Computed values

## ordered ScAl0.5In0.5 (No. 225)
r²SCAN+SOC results
theoretical band gap Eg: 0.00 eV

## P3SiZr2 (No. 115)
MACE-MPA-0 (machine-learned potential) results
remark: without LO-TO splitting
ω_max(Γ): 307 cm-1

## ordered Ca2Al0.5Ga1.5O5 (No. 42)
DFT (r2SCAN) results
CBM effective mass: 0.35 m0

## In3S2Se2 (No. 12)
r²SCAN+D3(BJ) results
density of states N(E) averaged over approximately EF ± 0.4 eV: 0.183 states/eV per atom

## BiCoTi (No. 216)
DFT-LDA results
CBM effective mass: 2.03 m0

## BeCaSi (No. 216)
hybrid DFT (HSE06) results
theoretical lowest direct band-gap energy E_dir: 1.976 eV

## NiAs-type MgTe (No. 194), +1.5% biaxial strain in the (11-20) plane
AM05 results
E_strain: 3.145 meV per atom
average in-plane stress (σxx + σyy)/2 (tensile > 0): 1.297 GPa

## RbLiZnO2 (P3m1)
TM results
theoretical band gap Eg: 1.78 eV